Calculated properties

gaseous CoBr2, name: cobalt dibromide
functional: binary-encounter-Bethe (BEB) theory on G0W0 levels//ωB97X-D3(BJ)
remark: not checked against measurements
total ionisation cross section σ_ion for 12 eV electrons: 0.407 Å²
total ionisation cross section σ_ion for 15 eV electrons: 2.32 Å²
total ionisation cross section σ_ion for 20 eV electrons: 5.09 Å²
total ionisation cross section σ_ion for 30 eV electrons: 8.47 Å²
total ionisation cross section σ_ion for 50 eV electrons: 11.0 Å²
total ionisation cross section σ_ion for 70 eV electrons: 11.3 Å²

indium gallium oxide (amorphous, 2 In per 1 Ga), O atom (of a hydroxyl; neighbours In at 2.22 Å (which has 6 O), In at 2.24 Å (5 O), In at 2.41 Å (4 O); H at 0.989 Å; 0.99 Å from the defect) at interstitial H (charge -1; as a hydroxyl; nearest metals Ga at 2.4 Å, In at 2.5 Å, In at 2.6 Å, In at 2.6 Å and In at 2.9 Å)
functional: r2SCAN ΔSCF
remark: a learned potential made the glass; it may ionize in a larger cell; metals trap two of the electrons, and in HSE06 such forms are almost never as stable as charge +1; without the cell's charged background, about 0.2 eV higher per unit of positive charge
O 1s binding energy relative to the average for oxygen in the defect-free film: 1.06 eV

non-crystalline Ga₂O₃, O atom (bonded to 3 Ga; 2.66 Å from the defect) at interstitial H (charge -1; as a hydroxyl; nearest metals Ga at 2.3 Å, Ga at 2.5 Å, Ga at 2.7 Å, Ga at 2.8 Å and Ga at 3.0 Å)
functional: LAK on r2SCAN geometries
remark: such values missed their lab check; a learned potential made the glass; metals trap two of the electrons; includes a lasting rearrangement of the glass
NQCC C_Q for ¹⁷O: 5.19 MHz

AlN(101̄0) surface with one NH₂ bonded to each topmost Al atom and one H to each topmost N atom, reaction N-AlCl2* + NH3 + NH3 → N-AlCl(NH2)* + NH3·HCl (co-reactant's ligand exchange; following N-H* + AlCl3 → N-AlCl2* + HCl; the grafted Al is bonded to one N and two NH2 of the surface), 0.93 nm² cell
functional: r2SCAN+rVV10
highest occupied level of the slab relative to the vacuum level before the reaction: -6.15 eV
vacuum-referenced LUMO level of the slab prior to the reaction: -2.15 eV

cubic InAl₃As₄ in P4̄3m, Si interstitial defect, an ordered alloy
functional: HSE06
nearest-neighbor Si-Al distance (charge state +2): 2.66 angstrom
nearest-neighbor Si-Al distance (charge state 0): 2.31 angstrom
nearest-neighbor Si-Al distance (charge state -2): 2.35 angstrom

the aqueous cleavage of the Si-O bond of Si(NH2)3-OSiH3 (a cluster model of silicon oxynitride) by H2PO4⁻, 3 further explicit waters, etchant at 1 mol/L, associative path
functional: ωB97M-V/C-PCM//B3LYP-D4
remark: this method missed its lab check
ΔG (separated reactants → TS4, Si–O bond forms, T = 25 °C): 68.8 kJ/mol
Gibbs free energy change from the separated reactants to the fourth intermediate (an adduct) at 25 °C: -49.8 kJ/mol
G_rel (TS5, H transfer, 25 °C, zero at separated reactants): 1.4 kJ/mol
ΔG of the fifth intermediate (adduct) vs. separated reactants at 25 °C: -20.3 kJ/mol
Gibbs energy of the sixth transition state relative to the separated reactants (Si-O breaks and H transfer, 25 °C): 45.0 kJ/mol
G_rel of the product complex (25 °C, reference: infinitely separated reactants): -23.2 kJ/mol

the gas-phase ion-pair formation e⁻ + AcOnBu → nBu⁺ (rearranged) + OAc⁻ + e⁻, parent molecule: butyl acetate
functional: CCSD(T)//ωB97X-D3(BJ)
remark: not checked against measurements
0 K thermochemical threshold energy: 7.73 eV

amorphous In-Zn oxide (In:Zn = 5:1), O atom (bonded to 3 In and 1 Zn; 3.11 Å from the defect) at an O vacancy (charge +2; the missing O was bonded to 3 In; nearest metals In at 2.5 Å, In at 2.6 Å, In at 2.6 Å, In at 3.4 Å and In at 3.4 Å)
functional: r²SCAN
remark: not checked against measurements; a learned potential made the glass; without the cell's charged background, about 0.2 eV higher per unit of positive charge; with the core hole its sign may differ
initial-state O 1s core-level binding energy shift relative to the O average in the defect-free film: 0.68 eV
initial-state O 1s core-level binding energy shift relative to the same atom in the defect-free structure: 0.35 eV

amorphous phase of InGaZnO₄ (3 K/ps quench), In atom (with a share of the trapped electrons; neighbours O at 2.07, 2.12 and 2.13 Å; nearest metal In at 2.86 Å; 1.89 Å from the defect) at an O vacancy (charge 0; the missing O was bonded to 2 In and 2 Zn; nearest metals In at 1.9 Å, In at 1.9 Å, Zn at 2.2 Å, Zn at 2.3 Å and Ga at 3.4 Å)
functional: LAK ΔSCF on r2SCAN geometries
remark: not checked against measurements; a learned potential made the glass
In 3d binding energy relative to the average for indium in the defect-free film: -0.08 eV

isolated Cu adatom on a 1T-ZrS₂ monolayer
functional: transition-state theory on HSE06//r2SCAN+rVV10 with r2SCAN+rVV10's prefactor
remark: the same calculation in r2SCAN+rVV10 missed its lab check on barriers; the program warned about an electronic state; may depend on the cell and k-mesh
hopping rate per path in the easiest direction at 25 °C: 160000 s⁻¹
hopping rate per path in the easiest direction at 100 °C: 4.9e+06 s⁻¹
hopping rate per path in the easiest direction at 250 °C: 2.3e+08 s⁻¹
hopping rate per path in the easiest direction at 400 °C: 2e+09 s⁻¹

gaseous BMe2(NMe2), name: (dimethylamino)dimethylborane
functional: binary-encounter-Bethe (BEB) theory on G0W0 levels//ωB97X-D3(BJ)
remark: not checked against measurements
Maxwellian electron-impact ionization rate coefficient at T_e = 2 eV: 3.4e-16 m³/s
Maxwellian electron-impact ionization rate coefficient at T_e = 3 eV: 2.9e-15 m³/s
Maxwellian electron-impact ionization rate coefficient at T_e = 5 eV: 2.1e-14 m³/s
Maxwellian electron-impact ionization rate coefficient at T_e = 10 eV: 1.1e-13 m³/s

Al-site Zn near the a-Al₂O₃/a-InGa₃Zn₂O₈ interface, 1.3 Å into the amorphous Al2O3 from interface 2, at a site bonded to 4 O
functional: HSE06
remark: one site in one model; a charge may be bound only by the small cell
net spin magnetic moment in charge state 0: 1 Bohr magnetons
Zn–O bond length, the shortest bond of the Zn atom, in charge state 0: 1.874 angstrom
IAO atomic charge of Zn for the defect in charge state 0: 1.54 e
maximum Hirshfeld spin moment on a single atom (O), charge state 0: 0.61 Bohr magnetons

α-cristobalite SiO2(101) with 4.9 single silanols per nm², band of the bend of OH bonded to Mg and Si (mixed with the motion of the slab's own bonds; one mode per cell) at the reacting site after the step Mg-O-H* + Hf(NMe2)4 → Mg-O-Hf(NMe2)3* + HNMe2 (earlier: MgCp2 binds at O-H and loses Cp as CpH, then H2O replaces the grafted group's Cp with OH, releasing CpH), 1.6 nm² cell
functional: r2SCAN+rVV10
remark: the product may have lower forms
share of the assigned vibration in the band: 75 %

aqueous cleavage of the Si-Si bond of SiH(OSiH3)2-SiH3 (a cluster model of silicon's native oxide) by acid hydrolysis with H3O⁺, 3 further explicit waters, etchant at 1 mol/L, direct path with no adduct
functional: r2SCAN-D4/SMD//B3LYP-D4
remark: this method missed its lab check; probably too high, as the hydronium must stay beside the bond
complexation free energy at 25 °C (reactant complex minus separated reactants): 42.3 kJ/mol
ΔG(separated reactants → TS, 25 °C) for concerted Si–O formation, Si–Si cleavage and 2 H transfers: 149.2 kJ/mol
G_rel of the product complex (25 °C, reference: infinitely separated reactants): -71.3 kJ/mol

hydroxylated (1̄11) surface of monoclinic HfO₂ (2.3 terminal OH/nm², 2.3 bridging OH/nm², 2.3 H₂O/nm²), Mo atom (bonded to 2 O and 2 Cl, and to 2 O of the surface) of intact adsorbed MoO2Cl2, coverage 0.76 per nm²
functional: PBEsol ΔSCF on r2SCAN+rVV10 geometries
remark: its lab check passed, but had no case like this; its calibration, in a metal, may not carry over; a bond of the surface opens; less sure, as electrons probably drifted into a level that the hole pulls down; functionals disagree widely; less sure for a transition metal in a compound
E_B(Mo 3d5/2) (adsorbate-free surface E_vac = 0, calibrated to one experimental line): 236.95 eV

amorphous InGaZnO_x (In/Ga/Zn molar ratio 1/3/6), Zn atom (bonded to 4 O; 3.67 Å from the defect) at an O vacancy (charge +2; the missing O was bonded to 1 Ga and 3 Zn; nearest metals Zn at 2.2 Å, Ga at 2.3 Å, Zn at 2.5 Å, Zn at 2.6 Å and Ga at 3.1 Å)
functional: r²SCAN
remark: such values missed their lab check; a learned potential made the glass; includes a lasting rearrangement of the glass
QCC C_Q for Zn-67: 20.8 MHz
asymmetry parameter of the nuclear quadrupole interaction: 0.38